Calculated properties

* Ba3In2Al [#14]: r²SCAN theoretical band gap 0.00 eV
* MgGaTe3 [#11]: r²SCAN+rVV10 mean Bader basin volume (Mg) 7.1 Å³, mean Bader basin volume (Ga) 18.0 Å³, mean Bader basin volume (Te) 44.3 Å³
* La8InAl7O24 [Pm-3m]: r²SCAN formation energy -3.47 eV per atom
* ThBe13 [#226]: r²SCAN interband ε2 (0.5 eV) 57, interband ε2 (0.75 eV) 33, interband ε2 (1 eV) 16, interband ε2 (1.25 eV) 14, interband ε2 (1.5 eV) 20, interband ε2 (2 eV) 17
* Sc5RuAu4 [#123], 99Ru Mössbauer resonance: r²SCAN isomer shift against Ru metal (Ru) -0.11 mm/s, quadrupole coupling (Ru) 0.39 mm/s, field gradient Vzz (Ru) 5.01 ×10²¹ V/m², field gradient's asymmetry (Ru) 0.00
* NiV5(PO4)6 [#1]: r²SCAN+U nearest neighbours (P–O) 1.48 Å, nearest neighbours (V–O) 1.83 Å, nearest neighbours (Ni–O) 1.97 Å
* CoPd3 [#123]: r²SCAN absorption of a small sphere in water (400 to 700 nm) 15 μm²/μm³, absorption of a small sphere in water (700 to 1350 nm) 3.1 μm²/μm³
* Ba2SrAs4 [#43]: r²SCAN+rVV10 elastic constant (C44) 21.0 GPa, elastic constant (C55) 16.8 GPa, elastic constant (C66) 24.1 GPa
* SrIrAgGe [P4/nmm]: r²SCAN width of hyperbolic range 0.00 eV, mean interband ε2 from 800 to 2500 nm 16
* NiSi4P4 [#1]: r²SCAN interband ε2 (3 eV) 17, interband ε2 (5 eV) 17
* CaMnAs2 [P4/nmm]: r²SCAN interband ε2 (3 eV) 9.0, interband ε2 (5 eV) 9.0
* SnIr2Se5 [#10]: r²SCAN+rVV10 electrons per atom (filled shells, Sn 5s) 1.4, band centre from the valence band top (filled shells, Sn 5s) -7.51 eV, electrons per atom (filled shells, Sn 5p) 2.2, electrons per atom (filled shells, Ir 5d) 7.8, band centre from the valence band top (filled shells, Ir 5d) -3.09 eV, electrons per atom (filled shells, Se 4p) 4.3
* Ni5SnS2 [#139]: r²SCAN+rVV10 log moment slope with log volume 1.52, hydrostatic bulk modulus 53.7 GPa
* SrCaSb2As2 [#6]: r²SCAN+rVV10 quadrupole coupling size (Ca) 0.432 MHz, highest NQR line (Ca) 0.085 MHz
* CsAtCl6 [#166]: r²SCAN+rVV10 nearest neighbours (At–Cl) 2.55 Å, nearest neighbours (Cs–Cl) 3.62 Å
* Sr3InGaSi2 [Imm2]: r²SCAN states at the Fermi level per eV per atom of its element (Sr 4d) 0.33, states at the Fermi level per eV per atom of its element (In 5s) 0.035, states at the Fermi level per eV per atom of its element (In 5p) 0.20, states at the Fermi level per eV per atom of its element (Ga 4s) 0.036, states at the Fermi level per eV per atom of its element (Ga 4p) 0.21, states at the Fermi level per eV per atom of its element (Si 3p) 0.15
* K6Co2O7 [#14]: r²SCAN+U electron mass (at 5° from a) 18 m_e
* TiPdIn [#63]: r²SCAN elastic constant (C44) 70.9 GPa, elastic constant (C55) 35.9 GPa, elastic constant (C66) 69.8 GPa
* Rh5IrZn6 [#65]: r²SCAN resistivity times mean free path along worst axis 8.36 ×10⁻¹⁶ Ω m²
* MgAg3Ga3 [#148]: r²SCAN mean interband ε2 from 800 to 2500 nm 21
* BaAg8Al4 [I4/mmm]: r²SCAN bulk modulus 82 GPa
* Ba3Th2ZrAs6 [#12]: r²SCAN+rVV10 shifted to the HSE06 gap refractive index at 589 nm (at 30° from c) 2.93, refractive index at 589 nm (at 11° from a) 3.45, refractive index at 589 nm (along b) 3.57
* Ca3Pd2Au9 [#71]: r²SCAN interband ε2 (3 eV) 9.6, interband ε2 (5 eV) 4.9
* SnV(PO4)2 [#11]: r²SCAN+U electron density of states mass 0.67 m_e, effective density of conduction states at 300 K 1.4e+19 per cm³, distance to the next conduction band of its spin 0.91 eV, hole mass 40 m_e, hole density of states mass 14 m_e, effective density of valence states at 300 K 1.4e+21 per cm³
* Cu5Ge2 [R-3m]: r²SCAN interband ε2 (3 eV) 14, interband ε2 (5 eV) 7.0
* Ba2Au3ZnSn4 [#115]: r²SCAN reflectance (450 nm) 51 %, reflectance (550 nm) 50 %, reflectance (633 nm) 52 %, reflectance (650 nm) 52 %
* Y3Si2 [Immm]: r²SCAN bulk modulus 67 GPa
* Tl5IBr4 [#139]: r²SCAN+rVV10 volume 37.2 Å³ per atom
* MnSn2SbO8 [#65]: r²SCAN+U shifted to the HSE06 gap theoretical onset above band gap 1.44 eV, onset of direct absorption at 10 per μm 4.27 eV, direct absorption at 589 nm 0.00 per μm, efficiency of an ideal solar cell 0.5 μm thick by direct absorption 2.0 %
* Sc4Cu3In [#166]: r²SCAN reflectance (450 nm) 42 %, reflectance (550 nm) 39 %, reflectance (633 nm) 42 %, reflectance (650 nm) 43 %
* Li2NpCl6 [#136]: r²SCAN+U theoretical least direct gap 2.33 eV, theoretical band gap with spin-orbit coupling 2.23 eV
* SrLaAuS3 [Cmcm]: r²SCAN electron mass (along a) 0.30 m_e, electron mass (along c) 0.35 m_e, electron mass (along b) 0.35 m_e